Simulation summary

BaSrGa3 (space group Cmcm) by DFT (r2SCAN) -> hyperbolic spectral bandwidth Δ(ħω) 0.00 eV, absorptive part ε_2 of the interband dielectric function averaged from 800 to 2500 nm 24